First-principles data

SrCuGa (No. 194) by HSEsol -> atomic volume 23.6 Å³/atom
IrSnS4 (No. 10) by LDA (VWN) -> mean density of states in a window of roughly ±0.2 eV centred on EF 0.470 states/eV per atom
post-perovskite MgGeO3, biaxially strained by +0.5% in the (001) plane by optB88-vdW (remark: doubtful) -> harmonic mean of the directional hole effective masses 1.721 mₑ
CoCd2 (Fddd) by PET-OMat-S (machine-learned potential) -> lowest Γ-point phonon frequency excluding acoustic modes (imaginary reported as negative) 41.42 cm⁻¹